| Compound | Space group | Theory | G_Hill [GPa] | Hill Young's modulus E_H [GPa] | Single-crystal elastic constant C11 [GPa] | Single-crystal elastic constant C12 [GPa] | Single-crystal elastic constant C13 [GPa] | Single-crystal elastic constant C33 [GPa] |
|---|---|---|---|---|---|---|---|---|
| AlBAs2 | R3m | PET-OMAD-S (machine-learned potential) | 49.48 | 124.4 | 143.2 | 44.67 | 49.61 | 206.9 |